According to DFT (r2SCAN), titanium at the Σ13 (510)[001] symmetric tilt boundary of face-centered cubic Al (solute on the Al site 3.3 Å away from the interface plane, boundary area of 1.22 nm² per solute atom) (remark: this method missed its lab check; may depend on the cell's size) has an impurity segregation energy with respect to the substitutional position in bulk Al (negative = attractive) of -0.01 eV.